Calculated properties

ZrSnO<sub>4</sub> (space group P2/c) (temperature: 300) was studied in r²SCAN, where its maximum directional lattice thermal conductivity at 300 K from the Boltzmann transport equation with r2SCAN equals 14.48 W/m·K, its isotopically pure average lattice thermal conductivity at 300 K (r2SCAN, BTE) equals 12.79 W/m·K, its proportion of heat-carrying phonon scattering due to four-phonon interactions in an r2SCAN BTE calculation at 300 K equals 3.0 %, its κ-weighted median phonon MFP (r2SCAN, BTE, 300 K) equals 48.2 nm, its κ<sub>ph</sub>,a (300 K, r2SCAN BTE) equals 13.81 W/m·K and its lattice thermal conductivity along the b axis at 300 K (BTE, r2SCAN) equals 10.35 W/m·K. Within r²SCAN+rVV10, MgBe2Se3 (space group Cc) is found to have a maximum directional lattice thermal conductivity at 300 K from the Boltzmann transport equation with r2SCAN of 20.25 W/m·K. ordered Mg<sub>0.25</sub>Hg<sub>0.25</sub>Zn<sub>0.5</sub>Se (space group I-42m) was studied in r²SCAN+rVV10, where its maximum directional lattice thermal conductivity at 300 K from the Boltzmann transport equation with r2SCAN equals 2.58 W/m·K. MgHg<sub>2</sub>Te<sub>3</sub> (space group Imm2) (temperature: 300) was studied in r²SCAN, where its maximum directional lattice thermal conductivity at 300 K from the Boltzmann transport equation with r2SCAN equals 0.86 W/m·K, its isotopically pure average lattice thermal conductivity at 300 K (r2SCAN, BTE) equals 0.76 W/m·K, its proportion of heat-carrying phonon scattering due to four-phonon interactions in an r2SCAN BTE calculation at 300 K equals 33.3 %, its κ-weighted median phonon MFP (r2SCAN, BTE, 300 K) equals 49.2 nm, its κ<sub>ph</sub>,a (300 K, r2SCAN BTE) equals 0.86 W/m·K and its lattice thermal conductivity along the b axis at 300 K (BTE, r2SCAN) equals 0.61 W/m·K. Within r²SCAN, X1-Lu<sub>2</sub>SiO<sub>5</sub> is found to have a maximum directional lattice thermal conductivity at 300 K from the Boltzmann transport equation with r2SCAN of 4.70 W/m·K. Li2GeO3 (space group C2/c) (temperature: 300) was studied in r²SCAN, where its maximum directional lattice thermal conductivity at 300 K from the Boltzmann transport equation with r2SCAN equals 7.69 W/m·K, its isotopically pure average lattice thermal conductivity at 300 K (r2SCAN, BTE) equals 6.48 W/m·K, its proportion of heat-carrying phonon scattering due to four-phonon interactions in an r2SCAN BTE calculation at 300 K equals 15.6 %, its κ-weighted median phonon MFP (r2SCAN, BTE, 300 K) equals 22.9 nm, its κ<sub>ph</sub>,a (300 K, r2SCAN BTE) equals 7.01 W/m·K and its lattice thermal conductivity along the b axis at 300 K (BTE, r2SCAN) equals 7.69 W/m·K. Within r²SCAN, ilmenite-type ZnGeO<sub>3</sub> is found to have a maximum directional lattice thermal conductivity at 300 K from the Boltzmann transport equation with r2SCAN of 10.66 W/m·K and a r2SCAN gain in phonon thermal conductivity at 300 K with all elements monoisotopic of 1.79 %. YAG (Y<sub>3</sub>Al<sub>5</sub>O<sub>12</sub>) was studied in r²SCAN, where its maximum directional lattice thermal conductivity at 300 K from the Boltzmann transport equation with r2SCAN equals 9.61 W/m·K.